Computed values

We ran PBE on Sn3AlV12 (Pmmm) (at a pressure of 20 GPa) and found that its mean density of states in a window of roughly ±0.4 eV centred on E_F is 1.185 states/eV per atom.